First-principles data

At the DFT-PBEsol level, tetragonal BaSr2GaO [P4/mmm] shows a bulk modulus B_0 of 41 GPa.

According to MACE-MPA-0 (machine-learned potential), TiWCoCu [Pmmm] has a bulk modulus B_0 of 189 GPa.

At the DFT-PBEsol level, cubic MoNi3 [Pm-3n] shows a bulk modulus B_0 of 253 GPa.

At the PET-OMAD-S (machine-learned potential) level, orthorhombic Ca2Rh2Hg [Immm] shows a bulk modulus B_0 of 79 GPa.

At the DFT-PBEsol level, GaAl4N2P3 [I-4m2] shows a bulk modulus B_0 of 114 GPa.

At the hybrid DFT (HSE06) level, tetragonal SrMg2Sn2 [I4/mmm] shows a bulk modulus B_0 of 42 GPa.

According to DFT (LDA), rhombohedral Sr2AuAs [R3m] has a bulk modulus B_0 of 41 GPa.

According to DFT-PBEsol, RhNi2Zn3 [P4/mmm] has a bulk modulus B_0 of 181 GPa.